Computed values

Formula	System	Theory	Remark	Result
α-cristobalite SiO2(101) with 4.9 single silanols per nm²	band of the Si-O stretch of O bonded to Hf and Si (mixed with the Hf-O stretch of O bonded to Hf and Si; one mode per cell) at the reacting site after the step O-Hf(NEtMe)(OH)2* + H2O → O-Hf(OH)3* + HNEtMe (earlier: Hf(NEtMe)4 binds at O-H and loses NEtMe as HNEtMe, then H2O replaces the grafted group's NEtMe with OH, releasing HNEtMe (twice)), 1.6 nm² cell	r2SCAN+rVV10	such values missed their lab check in r2SCAN+rVV10; the product may have lower forms	ν̃_harm 1050 cm^-1; harmonic wavenumber after deuteration (H → D) 1046 cm^-1
clean (0001) surface of cobalt	I atom (bonded to 3 Co of the surface) of reacted HI (split into I (on Co) and H (on Co)), 1.19 nm⁻² coverage	RPBE ΔSCF on r2SCAN+rVV10 geometries	not checked against measurements; other products may be lower	ΔBE(I 3d5/2) vs. I bonded to H in HI(g) (adsorbate-free surface work function Φ added) -3.12 eV
AlEt3 adsorbed on Si0.5Ge0.5(100)-(2×1), with one Cl on each dimer atom	associative (non-dissociative) adsorption at 0.82 nm⁻²	rev-vdW-DF2//r2SCAN+rVV10	not checked against measurements; one random arrangement of the alloy; counts from the monomer, though the vapour can be largely dimers; at best metastable, as a reacted form is lower in r2SCAN+rVV10	adsorption energy (negative if bound) -0.55 eV
reaction (EtCp)* → cyclo[C(CH2CH2)CHCHCHCH]* + H* on Al/Ru-terminated RuAl(110)	-	optB88-vdW//rev-vdW-DF2	the same calculation in rev-vdW-DF2 missed its lab check	barrier height from the adsorbed reactant to the transition state 0.60 eV
alpha-aluminum oxide	La_Al–F_O complex, charge 0, spin 1/2, about C1 symmetry, nucleus: Al with 5 O at 1.81 to 2.03 Å, with the most spin	DD-PBE0 on HSE06 geometries	this charge is never the stable one	²⁷Al quadrupolar coupling constant -11.5 MHz; spin density integrated over the atom's Voronoi cell 0.335 electrons
the reaction H2* → 2 H* on Si-terminated MnP-type RhSi(011) (axes b < a < c) precovered with 15.2 H per nm²	1.58 nm² cell	optB88-vdW//rev-vdW-DF2	the same calculation in rev-vdW-DF2 missed its lab check on clean surfaces' barriers	barrier height from the adsorbed reactant to the transition state 0.45 eV; reverse activation barrier from the separately adsorbed products 0.13 eV; change in apparent activation energy relative to the clean surface, both measured from the gas phase 0.12 eV
chlorine transfer to the surface (MoOCl₄* → MoOCl₃* + Cl*) on tetragonal MoSi₂(112) with Si termination and an initial Cl adatom density of 6.5 nm⁻²	supercell area of 1.24 nm²	r2SCAN+rVV10//rev-vdW-DF2	the same calculation in rev-vdW-DF2 missed its lab check on clean surfaces' barriers; the saddle has no imaginary mode on a rigid slab; the surface itself rearranges; the layer rearranges into a higher form than its reference, and a lower one may exist; may include a further rebuilding of the surface; it binds differently on the clean surface	change in apparent activation energy relative to the clean surface, both measured from the gas phase 2.23 eV
HCOOH adsorbed on single-layer WS₂ without a substrate	associative (non-dissociative) adsorption at 0.72 nm⁻²	HSE06-D3//r2SCAN+rVV10	not checked against measurements	adsorption energy (negative if bound) -0.30 eV